{"formula": "BeP2 (100)", "sg": "No. 14", "case": "7.9 Å thick film", "xc": "hybrid DFT (HSE06)", "average distance from each atom to its closest neighbor [Å]": 2.128, "extent of the slab's atomic coordinates along the surface normal [Å]": 6.465, "shortest interatomic contact [Å]": 2.125}
{"formula": "In3Zn8La3", "sg": "No. 12", "case": "Ga(In) (8-fold site), substitution level 1/6", "xc": "DFT (PBEsol)", "density of states within about 0.4 eV of the Fermi energy [states/eV per atom]": 0.530}
{"formula": "Ca2BaBr6", "sg": "No. 162", "xc": "vdW-DF2", "m_e* [mₑ]": 0.34}
{"formula": "ZnCuAs", "sg": "No. 164", "xc": "DFT (PBEsol)", "density of states within about 0.2 eV of the Fermi energy [states/eV per atom]": 0.269}
{"formula": "RhInBr6", "sg": "No. 5", "case": "two-dimensional (2D) nanosheet, 1 layer thick", "xc": "vdW-DF-cx", "formation energy from the elements [eV atom⁻¹]": -0.87}
{"formula": "CsMgInAs2", "sg": "C2/m", "case": "(010) surface, 4.4 Å film", "xc": "DFT (r2SCAN)", "conduction band minimum below the vacuum level [eV]": 2.55}
{"formula": "InAl2P3", "sg": "P3m1", "case": "neutral P vacancy (site 4 of 6), 48-atom cell", "xc": "hybrid DFT (HSE06)", "theoretical largest energy gap near the Fermi level [eV]": 0.330, "theoretical E_gap (HOMO-LUMO) [eV]": 0.000}
{"formula": "Rh3MnSc2 (100)", "sg": "No. 65", "case": "8.7 Å thick film", "xc": "DFT-LDA", "workfunction [eV]": 4.04}